Computed values

Within r2SCAN+rVV10, Ca2N (R-3m) is found to have a vibrational Helmholtz free energy at 50 K of 47 meV per atom, a vibrational Helmholtz free energy at 100 K of 45 meV per atom, a vibrational Helmholtz free energy at 200 K of 34 meV per atom, a vibrational Helmholtz free energy at 298 K of 13 meV per atom, a vibrational Helmholtz free energy at 600 K of -91 meV per atom and a vibrational Helmholtz free energy at 1000 K of -287 meV per atom.
hexagonal AgZr5Sb3 (P6_3/mcm) was studied in DFT (r2SCAN) (remark: without LO-TO splitting), where its top zone-centre optical mode equals 254 cm-1.